Calculated properties

Zn3Ni3Sc6BC2 (C2/m, #12) by DFT-PBEsol => E_form -0.38 eV per atom
Na5H4F (R-3m, #166) by PET-MAD-S 1.6 (machine-learned potential) => single-crystal elastic constant C44 22.79 GPa, Voigt-Reuss-Hill Poisson ratio ν_VRH 0.138, longitudinal sound speed in the polycrystalline material 5.668 km s⁻¹, v_t (polycrystal) 3.674 km s⁻¹, θ_D from elastic constants 507.5 K
Bi2GdO4Cl (P4/mmm, #123) by DFT-HSE06 => max. atomic spin moment m_s 6.902 μB
Ca3BaTe4 (Cmmm, #65) by DFT-HSE06 => θ_D from elastic constants 224.6 K